Simulation summary

TaTi$_{2}$C (Cmmm, No. 65) by LDA => electronic density of states near the Fermi level (within about 0.2 eV) 0.768 states/eV per atom, average band velocity magnitude at E$_{F}$ 2.592 10⁵ m/s